Simulation summary

Zr<sub>3</sub>MoC<sub>4</sub> in C2/m, (010) face, 4.9 Å film / PBEsol / average nearest-neighbor distance 2.143 Å / z<sub>max</sub> − z<sub>min</sub> of the slab's atomic positions 3.347 Å / smallest interatomic separation 2.008 Å